DFT results

Compound  Symmetry  Functional  Result
poitevinite (CuSO4·H2O)  -  r2SCAN and HSE06  electronic dielectric constant 2.75; ε_ionic 3.26; refr. index 1.66; double refraction 0.089; sub-gap reflectivity R 0.061; electronic polarizability αe 7.80 Å³ per formula unit
La2OS2  Pnma, no. 62  DFT-r2SCAN  mean longitudinal optical phonon energy 41 meV